DFT results

At the r2SCAN level, MgAgAs-type PtErSb shows a N(E) within ~0.2 eV of E_F of 2.259 states/eV per atom, a Fermi-surface average of v_F of 0.302 10⁵ m/s, a spin polarisation of the electronic states near the Fermi level of -97.59 % and a max. atomic spin moment m_s of 2.874 μB.
At the r2SCAN level, Ta2TiGe6(001) surface (C222, No. 21) (film 6.7 angstroms in thickness) shows a N(E) within ~0.2 eV of E_F of 0.765 states/eV per atom.
At the HSE06 level, a (101)-cut slab of ScY3Mg2 (thickness ≈ 14 Å, indexed as {301} in the underlying tetragonal cell, In substituted for the outermost Mg) shows a N(E) within ~0.2 eV of E_F of 0.866 states/eV per atom.
According to SCAN+rVV10, Rh3Pu (Pm-3m, No. 221) has a N(E) within ~0.2 eV of E_F of 4.552 states/eV per atom and a Fermi-surface average of v_F of 0.889 10⁵ m/s.
At the WC level, Ga3ZnHf3(001) surface (C2/m, No. 12) (film 12.3 angstroms in thickness) shows a N(E) within ~0.2 eV of E_F of 0.601 states/eV per atom.
At the r2SCAN level, a (001)-cut slab of nickel monosilicide (NiSi) (about 11 Å thick, with platinum in place of the outermost nickel) shows a N(E) within ~0.2 eV of E_F of 0.310 states/eV per atom.
At the AM05 level, CuHfSiAs(100) surface (P4/nmm, No. 129) (film 7.2 angstroms in thickness) shows a N(E) within ~0.2 eV of E_F of 0.443 states/eV per atom.
According to r2SCAN, SnAgLu (P63mc, No. 186) has a N(E) within ~0.2 eV of E_F of 0.138 states/eV per atom.
According to PBEsol, Au6SrGe (R-3m, No. 166) has a N(E) within ~0.2 eV of E_F of 0.329 states/eV per atom.
At the SCAN+rVV10 level, SnAlS2(11-20) surface (R-3m, No. 166) (film 5.2 angstroms in thickness) shows a N(E) within ~0.2 eV of E_F of 0.380 states/eV per atom.
At the PBEsol level, MnTlCs2Cl6 (Fm-3m, No. 225) shows a N(E) within ~0.2 eV of E_F of 0.228 states/eV per atom, a spin polarisation of the electronic states near the Fermi level of 100 %, a polycrystalline shear modulus in the Voigt-Reuss-Hill approximation of 9.37 GPa, a Young's modulus E in the Hill approximation of 24.89 GPa, an elastic constant C11 of 44.62 GPa and an elastic constant C12 of 14.01 GPa.
According to HSE06, SnNi8As2(100) surface (P-1, No. 2) (film 12.3 angstroms in thickness) has a N(E) within ~0.2 eV of E_F of 0.389 states/eV per atom.